Computed values

According to r²SCAN+rVV10, monoclinic P21/c ZrO2 with 6.25% cation-site Dy doping and 1.56% of O sites vacant for charge compensation (fully relaxed, single Zr30Dy2O63 SQS) (remark: not checked against measurements) has a mean optical permittivity of 4.79.

At the LDA level, tetragonal P42/nmc ZrO2 with Ba substituting 6.25% of the cation sites and charge-compensating vacancies on 3.12% of the O sites (epitaxially strained to the (111) plane of the polar phase at -2% biaxial strain, in its own lowest-energy orientation, single Zr30Ba2O62 SQS) (remark: not checked against measurements; the tetragonal cell is distorted, and is tetragonal only on average) shows a mean optical permittivity of 5.49.

At the GGA-PBEsol level, monoclinic (P21/c) HfO2 with Ca on 6.25% of the cation sites and compensating vacancies on 3.12% of the O sites (stress-free, one quasi-random Hf30Ca2O62 cell) (remark: not checked against measurements) shows a mean optical permittivity of 4.81.

At the HSE level, tetragonal (P42/nmc) Hf0.5Zr0.5O2 co-doped with Y on 6.25% and Ge on 3.12% of the cation sites, with compensating vacancies on 1.56% of the O sites (fully relaxed, single Zr15Hf14Y2GeO63 SQS) (remark: not checked against measurements) shows a mean optical permittivity of 4.51.

At the GGA-PBEsol level, m-HfO2 (space group P21/c) with substitutional Gd at 6.25% of cation sites and F at 3.12% of anion sites (fully relaxed, single Hf30Gd2O62F2 SQS) (remark: not checked against measurements) shows a mean optical permittivity of 4.85.

According to r²SCAN, tetragonal (P42/nmc) HfO2 with Ti on 6.25% of the cation sites (clamped to the polar phase's (001) plane at 0% biaxial strain, in its own lowest orientation, one quasi-random Hf30Ti2O64 cell) (remark: not checked against measurements; the tetragonal cell is distorted, and is tetragonal only on average) has a mean optical permittivity of 4.76.

At the r²SCAN level, m-HfO2 (space group P21/c) with substitutional La at 6.25% and Al at 6.25% of cation sites plus charge-compensating vacancies at 3.12% of O sites (fully relaxed, single Hf28La2Al2O62 SQS) (remark: not checked against measurements) shows a mean optical permittivity of 4.44.

According to r²SCAN+rVV10, m-ZrO2 (space group P21/c) with substitutional Gd at 6.25% and Si at 3.12% of cation sites plus charge-compensating vacancies at 1.56% of O sites (fully relaxed, single Zr29Gd2SiO63 SQS) (remark: not checked against measurements) has a mean optical permittivity of 4.73.

According to GGA-PBEsol, monoclinic (P21/c) ZrO2 with Fe on 18.8% of the cation sites and compensating vacancies on 4.69% of the O sites (stress-free, one quasi-random Zr26Fe6O61 cell) (remark: not checked against measurements; the gap is narrow, which makes responses unsure; an electronic state is unsure) has a mean optical permittivity of 5.70.

At the LDA level, t-ZrO2 (space group P42/nmc) with 6.25% La on cation sites, 1.56% compensating V_O and 1.56% uncompensated V_O, each per O site (fully relaxed, single Zr30La2O62 SQS) (remark: not checked against measurements) shows a mean optical permittivity of 5.83.

At the r²SCAN+rVV10 level, Hf0.5Zr0.5O2 with the monoclinic P21/c structure and 6.25% cationic substitution by Ge (fully relaxed, single Hf15Zr15Ge2O64 SQS) (remark: not checked against measurements) shows a mean optical permittivity of 4.70.

According to HSE, monoclinic (P21/c) Hf0.5Zr0.5O2 with Sr on 6.25% of the cation sites and compensating vacancies on 3.12% of the O sites (stress-free, one quasi-random Hf15Zr15Sr2O62 cell) (remark: not checked against measurements) has a mean optical permittivity of 4.29.

According to r²SCAN+rVV10, tetragonal (P42/nmc) HfO2 with Zr on 50% of the cation sites (stress-free, one quasi-random Hf16Zr16O64 cell) (remark: not checked against measurements) has a mean optical permittivity of 4.94.

According to GGA-PBEsol, polar orthorhombic (Pca21) ZrO2 with Y on 6.25% of the cation sites and F on 3.12% of the anion sites (stress-free, one quasi-random Zr30Y2O62F2 cell) (remark: not checked against measurements) has a mean optical permittivity of 5.37.

According to GGA-PBEsol, tetragonal (P42/nmc) ZrO2 with Y on 6.25% of the cation sites and Ta on 6.25% of the cation sites (clamped to the polar phase's (001) plane at -2% biaxial strain, in its own lowest orientation, one quasi-random Zr28Y2Ta2O64 cell) (remark: not checked against measurements) has a mean optical permittivity of 5.55.

At the HSE level, Hf0.5Zr0.5O2:Cd (Pca2₁, 6.25% cation-site substitution, 3.12% of O sites vacant for charge balance) (fully relaxed, single Hf15Zr15Cd2O62 SQS) (remark: not checked against measurements) shows a mean optical permittivity of 4.49.